[r2SCAN molecular dynamics] AlN(10-10) with every top-layer Al capped by one OH group and every top-layer N capped by one H, recoil ejection of NH from the surface, kick along the outward normal to the group NH as a whole, which has 3 N-Al bonds to the surface and whose N lies 2.25 Å below the highest atom, 0.93 nm² cell at 0 K, one trajectory after a recoil of 10.84 eV: force pulling the NH back (at 95.75 fs) = -0.14 eV/Å, force pulling the NH back (at 124.25 fs) = -0.28 eV/Å, force pulling the NH back (at 145.25 fs) = 0.02 eV/Å